DFT results

[r²SCAN] Be4CdSe2Te3 in R3m: V/N = 22.7 Å3/atom
[GGA-PBEsol] NbZrN2 in P-6m2: V/N = 11.0 Å3/atom
[LDA] RhNiAl2 in Fm-3m: computed energy gap = 0.00 eV
[HSE] CdB2O4 in I4/m, -2.4% uniaxial strain along [001]: lattice constant a = 6.049 Å, lattice parameter c = 3.953 Å, calculated density = 4.547 g/cm³, avg. NN distance rNN = 1.576 Å, shortest B nearest-neighbour distance = 1.467 Å, distance from B to its farthest first-shell neighbor = 1.467 Å